Simulation summary

According to r2SCAN ΔSCF on HSE06 geometries, a Ga atom (bonded to 3 N at 1.91 to 1.93 Å and 1 F at 1.91 Å; bonded to the added F; 1.1 Å into the GaN from the interface at the Ga face (0001) of GaN) at an O vacancy with added 2 F (charge 0; 0.7 Å into the amorphous Al2O3 from the interface at the Ga face (0001) of GaN) in a stack of GaN(0001)–Al2O3 interface structure (remark: atoms' shifts narrowly missed their lab check; one small model of the interface; the glass has partly ordered) has an EB(Ga 2p) − ⟨EB⟩(Ga 2p inside defect-free GaN) of 0.54 eV.
According to HISS, P on Si's site next to P on Si's site in beta-Si3N4 [P63/m] (net spin 0 μB at charge +2 and 1 μB at charge +1) (remark: one charge is never the lowest (negative U); the pair isn't bound at some charges; such values missed their lab check) has a luminescence band width at 0 K for capture of an electron by the defect with charge +2 of 0.43 eV and an emission FWHM at 0 K for hole capture in charge state +1 of 0.80 eV.
According to r2SCAN on r2SCAN+rVV10 geometries, a surface Al atom (bonded to 3 O, and to Cl of the adsorbate; 0.3 Å above the adsorbate-free surface's top heavy atom; one of 3 alike) beside intact adsorbed NbCl5 on bare α-Al2O3(0001) (coverage 0.73 per nm²) (remark: at best metastable, as a reacted form is lower) has a Q_Bader of Al (ground state) of 2.46 e, a Bader charge on Al in the core-hole state, including the charge of the hole of 2.89 e and a range of initial-state Al 2p3/2 core-level shifts among like atoms (max − min) of 0.29 eV.
At the PBEsol on HSE06 geometries level, In on Sn's site next to Sb on Sn's site in rutile SnO2 [P42/mnm] (charge +1, spin 1/2, about Cs symmetry) shows a N↑ − N↓ summed over all In atoms of 0.00 electrons, a N↑ − N↓ summed over all O atoms of 1.03 electrons, a N↑ − N↓ summed over all Sb atoms of 0.00 electrons and a N↑ − N↓ summed over all Sn atoms of -0.03 electrons.